Computed values

Compound & System & Theory & Remark & E$_{vf}$ of Si [eV] & E$_{f}$(Si_i) [eV] \\
\hline
Si self-diffusion along the Σ3 (112)[1-10] symmetric tilt grain boundary in diamond-cubic Si & q = 0 e & DFT-PBEsol & not checked against measurements & 2.91 & 1.97 \\